Computed values

Formula  Symmetry  System  Method  Remark  Heat of formation [eV atom⁻¹]
Ga3SbN2As2  Pm  -  HSE06 hybrid DFT  doubtful: it includes the strain energy of another functional's geometry  -0.1
triclinic Ag5In2  P-1  -  HSE06 hybrid DFT  doubtful: it includes the strain energy of another functional's geometry  0.0
tetragonal ZrTiMoPd  P4mm  -  mBEEF  -  -0.5
orthorhombic TiMoRuIr5  Pmm2  -  mBEEF  doubtful: it includes the strain energy of another functional's geometry  -0.5
rhombohedral MnAlO3  R-3  -  r2SCAN meta-GGA  not the ground state  -2.6
tetragonal Cs2FeF5  P4/mmm  -  DFT (PBEsol)  -  -2.6
tetragonal SrCu2GeS4  I-42m  -  DFT (PBEsol)  -  -0.8
tetragonal Ta7Ge  I4/mmm  -  PET-OMat-S (machine-learned potential)  -  0.0
tetragonal Ti8NiCd3  P4/mmm  -  r²SCAN+rVV10  -  -0.1
trigonal ZrNb2Si2C5  P3m1  P3m1 order with 10% unlike pairs  DFT (PBEsol)  -  0.0
Ni3AgCu4  P2/m  -  DFT (PBEsol)  -  0.1
SrCaFePbO6  F-43m  -  DFT (PBEsol)  -  -1.8
tetragonal Ag5FI4  I4/mmm  -  DFT (PBEsol)  -  -0.4
rhombohedral NbReS4  R3m  -  PET-MAD-S 1.6 (machine-learned potential)  doubtful: it includes the strain energy of another functional's geometry  -0.8
orthorhombic CrFBr2  Immm  -  TM  doubtful: it includes the strain energy of another functional's geometry  -1.6
triclinic Ag5Al4  P-1  -  PET-MAD-S 1.6 (machine-learned potential)  -  0.0